Computed values

La2Te2S (space group R-3m, rhombohedral) | r2SCAN+D4 | conduction-band effective mass 0.61 m_e
ordered Zn0.2Cd0.2Hg0.6S0.4Te0.6 (space group Pm, monoclinic), -1% biaxial strain in the (001) plane | SOGGA | mean atomic volume 29 Å³/atom
Ba6Se4S (space group C2/m, monoclinic) | r2SCAN+D3(BJ) | calculated band gap 0.0 eV
Sc4Sb3Se (space group Cmmm, orthorhombic), +1% biaxial strain in the (001) plane | r²SCAN | lattice parameter along the a axis 8.288 Å | length of lattice vector b 11.70 Å | c lattice constant 4.063 Å | density ρ 5.263 g/cm^3 | average nearest-neighbor distance ⟨d_NN⟩ 2.890 Å | shortest bond length from Se to its first coordination sphere 2.868 Å
K6Fe2O5 (space group Cm, monoclinic), +1.6% uniaxial strain along [001] | HSE06 | c lattice constant 6.807 Å | density ρ 2.657 g/cm^3
Na2SeO4 (space group Cmcm, orthorhombic) | HSE06@PBE | calculated band gap 5.3 eV
ordered TiI2.5Br0.5 (space group Cm, monoclinic) | rVV10 | magnetization M 0.2 μ_B/atom
ordered Cd0.2Zn0.8O (space group Immm, orthorhombic), +4.5% uniaxial strain along [010] | SevenNet-l3i5 (machine-learned potential) | strain energy per atom 6.574 meV/atom | uniaxial stress (tension positive) 4.030 GPa
Ba2Sr2SnS5 (space group P1) | WC | calculated band gap 1.6 eV
Li3AgI4 (space group Amm2, orthorhombic) | vdW-DF3-opt1 | conduction-band effective mass 0.28 m_e
InSeBr (space group P63mc, hexagonal) | PET-OMAD-S+D3(BJ) (machine-learned potential) | mean atomic volume 26 Å³/atom
InGa5P6 (space group Pmm2, orthorhombic), +2.25% shear strain between [100] and [010] | GGA-PBEsol | m_h* (harmonic average over directions) 0.219 m_e | strain energy per atom 1.121 meV/atom | shear stress τ 0.759 GPa
Au2Pb3 (space group P63/mmc, hexagonal), +1% biaxial strain in the (0001) plane | HSE06 | mean atomic volume 27 Å³/atom
MnIrZn4 (space group Immm) | MACE-MPA-0 (machine-learned potential) (remark: not the ground state; without LO-TO splitting) | highest-frequency Γ mode without LO–TO splitting 239 cm-1
RbCd4P2Sb (space group R-3m, rhombohedral) | PET-OMat-S (machine-learned potential) | B_0 33 GPa
Li2CuSbS4 (space group Pc, monoclinic) | HSE06 | calculated minimum direct energy gap 2.149 eV